When SrNiPt (space group P63/mmc, no. 194) is calculated with r²SCAN, the D(E_F) with spin-orbit interaction is 0.30 per eV per atom.